Simulation summary

| Crystal | Symmetry | Functional | Minimum interband spacing to the next-higher band over near-edge electron states [eV] | Lightest principal electron mass [m0] | Heaviest principal electron mass [m0] | Magnitude of the exchange splitting of the conduction band edge [eV] | Energy separation to the next conduction band at the CBM [eV] | Minimum VB1–VB2 splitting over states near the VBM [eV] |
|---|---|---|---|---|---|---|---|---|
| nickel dioxide | Fd-3m, no. 227 | r2SCAN+U+rVV10 | 0.00 | 0.92 | 0.92 | 0.00 | 0.08 | 0.00 |